With r2SCAN, we obtain for a random alloy of Zn0.875Mg0.125Al2O4 in Fd-3m, No. 227 a mean nearest-neighbor Zn–O bond distance of 1.95 Å and a mean nearest-neighbor Mg–O bond distance of 1.94 Å.
Calculations on a random alloy of (Ba0.357Sr0.643)2In2O5 in Ima2, No. 46 with r2SCAN yield a mean nearest-neighbor Ba–O bond distance of 2.77 Å and a mean nearest-neighbor Sr–O bond distance of 2.66 Å.
With r2SCAN+rVV10, we obtain for a random alloy of ZrTeS in P-3m1, No. 164 a mean nearest-neighbor Zr–Te bond distance of 2.91 Å and a mean nearest-neighbor Zr–S bond distance of 2.57 Å.
Calculations on a random alloy of BaNi0.5Co0.5O3 in P63/mmc, No. 194 with r2SCAN+U yield a mean nearest-neighbor Ni–O bond distance of 1.87 Å and a mean nearest-neighbor Co–O bond distance of 1.88 Å.